First-principles data

## Mg4La2PtCu in Amm2, Zn substituting for Cu, 1 in 4
DFT (PBEsol) results
substitution energy: -0.06 eV

## Bi₂Se₃O₁₀ in C2/c, point defect Au_Se (4-fold site), 1 in 6
r2SCAN+rVV10 results
substitution energy: 6.13 eV

## CuBO₂ in I-42d, point defect In_B, 1 in 10
PET-OMat-S (machine-learned potential) results
substitution energy: 2.93 eV

## Ca₂CuO₃ in Immm, point defect Cl_O (next to 2 Cu), 1 in 15
r2SCAN meta-GGA results
substitution energy: 3.10 eV

## AgCuHgSiSe₄ in I-4, point defect Cd_Hg, 1 in 4
vdW-DF2 results
remark: doubtful: it includes the strain energy of another functional's geometry
substitution energy: -1.21 eV

## 1:2 ordered perovskite Ba₃CaTa₂O₉, point defect W_Ta, 1 in 6
DFT (PBEsol) results
substitution energy: 3.26 eV

## ZrNiAl-type ScRuSi, point defect Sn_Si (9-fold site), 1 in 9
r2SCAN+SOC results
remark: doubtful: it includes the strain energy of another functional's geometry
substitution energy: 1.20 eV

## Pt₃Si in Pnma, point defect Sn_Si, 1 in 8
optB88-vdW results
remark: doubtful: it includes the strain energy of another functional's geometry
substitution energy: 1.57 eV

## Sr₃Cu₄Al₂ in C2/m, point defect Y_Sr (15-fold site), 1 in 9
r2SCAN meta-GGA results
substitution energy: -0.38 eV

## Ga5N2PAs2 in R3m, S substituting for As (site 2 of 2), 1 in 8
r2SCAN+rVV10+SOC results
remark: doubtful
substitution energy: -0.88 eV

## damiaoite (PtIn₂), point defect Cr_In, 1 in 16
TM results
remark: doubtful: it includes the strain energy of another functional's geometry
substitution energy: 2.80 eV

## Hg4STe3 in P-4m2, Zn substituting for Hg (next to 4 Te), 1 in 16
TM results
remark: doubtful: it includes the strain energy of another functional's geometry
substitution energy: -0.52 eV

## Rb2AuBi in Cmcm, Pt substituting for Au, 1 in 8
r2SCAN meta-GGA results
substitution energy: 0.81 eV

## ScPtIn₂ in Cmcm, point defect Ga_In, 1 in 16
DFT (PBEsol) results
substitution energy: -0.31 eV

## CuSbS2 in P-1, Ni substituting for Cu (2-fold site), 1 in 8
DFT (PBEsol) results
substitution energy: -0.03 eV

## BaAu2In in R-3m, La substituting for Ba, 1 in 8
DFT (PBEsol) results
substitution energy: 0.12 eV

## Pt₉ZnSn₂ in P4/mmm, point defect Pb_Sn, 1 in 8
HSE06 hybrid DFT results
remark: doubtful: it includes the strain energy of another functional's geometry
substitution energy: 1.18 eV

## ScGeSb₃Te₇ in P3m1, point defect Cl_Te (site 6 of 7), 1 in 28
PET-MAD-S 1.6 (machine-learned potential) results
remark: doubtful: it includes the strain energy of another functional's geometry
substitution energy: -0.72 eV

## BaCaMgAu2 in I-4m2, Cd substituting for Mg, 1 in 5
vdW-DF2 results
substitution energy: -0.19 eV

## In₄TeSe₂S in Pm, point defect Pb_In (site 4 of 8), 1 in 16
r2SCAN+rVV10 results
substitution energy: 1.38 eV

## In₄Ga₃P₆As in R3m, point defect B_Ga (site 1 of 3), 1 in 9
DFT-LDA results
remark: doubtful: it includes the strain energy of another functional's geometry
substitution energy: 1.87 eV

## NbWSe₃Te in P3m1, point defect As_Te (site 2 of 2), 1 in 6
HSE06 hybrid DFT results
remark: doubtful: it includes the strain energy of another functional's geometry
substitution energy: 0.91 eV

## RuC₄O₄ in Ibam, point defect B_C (site 1 of 2), 1 in 16
rVV10 results
substitution energy: -0.18 eV

## Sc3Pd2Zn7 in C2/m, Pt substituting for Pd, 1 in 6
r2SCAN+rVV10 results
remark: doubtful: it includes the strain energy of another functional's geometry
substitution energy: -0.37 eV